Task: estimate the HISS result for V_O near the HfO$_2$/Si(001) interface (2.7 Å into the amorphous HfO2 from interface 1, the upper (001) face of Si against HfO2, total charge 0, reaction: the O vacancy + H2 → 2 H on its cations) (remark: one path at one site in one model; the start was held apart, and is no minimum; the H2 is bound to the site; not checked against measurements).
Answer: energy of the initial state relative to the neutral site alone and H2 in the gas 0.65 eV

Task: estimate the r2SCAN+rVV10 result for V_O near the SiO$_2$/4H-SiC interface, polar (0001) and (000-1) faces (2.6 Å into the amorphous SiO2 from interface 2, the C face, (000-1), of 4H-SiC against SiO2, total charge 0, reaction: Si-Si + H2 → Si-H + H-Si) (remark: one path at one site in one model; not checked against measurements).
Answer: energy of the initial state relative to the neutral site alone and H2 in the gas -0.06 eV, energy of the transition state relative to the neutral site alone and H2 in the gas 1.97 eV and energy of the final state relative to the neutral site alone and H2 in the gas -1.31 eV